First-principles data

r²SCAN (on a learned potential's structures, which DFT didn't relax again where its forces were small, with any size correction from that potential's own relaxations) predicts that YVO4 (space group I41/amd) (ion: H, by: interstitial, directions: 1) has a migration energy Em of H_i along the easiest route of 0.425 eV.
DFT-r2SCAN gives manganese gallium nitride (Mn3GaN) (space group Pm-3m, cubic) a shear modulus of 68 GPa and a Young's modulus E of 169 GPa.
DFT-r2SCAN predicts that Ruddlesden-Popper Sr3Mo2O7 (space group I4/mmm, tetragonal) has an A({001})/A_total from the Wulff construction of 37.8 %.
DFT-r2SCAN predicts that the (121) surface of SmCu6In6 (space group Immm) has a surface energy of 1.1 J/m².